Calculated properties

reaction Al(N(CH3)2)(acac)* → Al(N(CH3)2)* + acac* on Al-terminated NiAl(100), acac: acetylacetonate by rev-vdW-DF2 -> Al-O bond length in the transition state (breaking bond) 2.71 Å, imaginary frequency of the transition state (magnitude, rigid slab) 53 cm⁻¹, q_Bader(ads) at the TS -2.30 e, zero-point energy contribution to the forward activation barrier 0.00 eV